Calculated properties

r²SCAN with HSE06 band edges gives a Ce substitutional on Zn in ZnWN2 (P6_3/mmc) (remark: further charges may be stable) a (+/2+) double donor level above the valence band of 0.41 eV and a (+/2+) double donor level below the conduction band of 0.55 eV.